Simulation summary

## CuAu-ordered In0.5Ga0.5Sb, neutral antimony-on-indium antisite defect, supercell size: 32 atoms
DFT (PBEsol) results
calculated highest occupied to lowest unoccupied eigenvalue gap: 0.000 eV

## orthorhombic ordered Sc0.5In0.5N [#31], carbon incorporated on the nitrogen sublattice (next to 1 In and 3 Sc), 1 in every 16 substituted
r2SCAN meta-GGA results
lattice parameter a: 3.518 angstrom
b: 6.964 angstrom
c lattice constant: 4.935 angstrom
average distance from the dopant site to its 4 nearest neighbors: 2.202 angstrom
relative change in mean atomic volume: 0.852 %

## monoclinic WMo3SeTe7 [#6]
vdW-DF-cx results
remark: doubtful: it includes the strain energy of another functional's geometry
heat of formation: -0.16 eV/atom

## CdHg3Te4 [P-43m], neutral Cd vacancy, 32-atom cell, from the pure elements
r2SCAN meta-GGA results
remark: doubtful
formation enthalpy: 2.12 eV

## cubic RuCuAl [#216], gallium incorporated on the aluminum sublattice, 1 in every 8 substituted
r2SCAN meta-GGA results
lattice parameter a: 5.629 angstrom
average distance from the dopant site to its 4 nearest neighbors: 2.432 angstrom
relative change in mean atomic volume: -0.013 %

## tetragonal Cu2TlTe2 [#139], (101) face, 7.8-Å-thick slab
DFT (PBE) results
DOS within ~0.2 eV of E_F: 0.417 states/eV per atom

## cubic AuGe2 [#225]
DFT (PBEsol) results
lattice parameter a: 6.209 angstrom
mass density: 9.498 g/cm^3
mean nearest-neighbour distance: 2.688 angstrom
minimum interatomic distance: 2.688 angstrom

## rhombohedral ordered Zr0.25Ti0.75N [#166]
r2SCAN meta-GGA results
DOS within ~0.2 eV of E_F: 0.397 states/eV per atom